{"formula": "chromium selenide bromide", "sg": "Pmmn, No. 59", "case": "(001) surface plane", "xc": "r²SCAN+rVV10", "surface energy γ [J/m2]": 0.13}
{"formula": "perovskite TiYO3", "sg": "Pnma, No. 62", "case": "(010) surface plane", "xc": "r2SCAN", "remark": "may be polar", "surface energy γ [J/m2]": 1.60}
{"formula": "Fe13Mn3", "sg": "Amm2, No. 38", "case": "(031) surface plane", "xc": "r2SCAN", "surface energy γ [J/m2]": 2.43}
{"formula": "CuZr2Ge4", "sg": "Cmcm, No. 63", "case": "(171) surface plane", "xc": "r2SCAN", "surface energy γ [J/m2]": 1.45}
{"formula": "ZnHf3O", "sg": "Cmcm, No. 63", "case": "(150) surface plane", "xc": "r2SCAN", "surface energy γ [J/m2]": 1.83}
{"formula": "triclinic W2La2O9", "case": "(10-1) surface plane", "xc": "r2SCAN", "surface energy γ [J/m2]": 0.63}
{"formula": "Ti4YCa3O12", "sg": "Pm, No. 6", "case": "(010) surface plane", "xc": "r²SCAN+rVV10", "surface energy γ [J/m2]": 1.53}
{"formula": "ZnCu2O4", "sg": "I4_1/amd, No. 141", "case": "(103) surface plane", "xc": "r²SCAN+U", "surface energy γ [J/m2]": 0.96}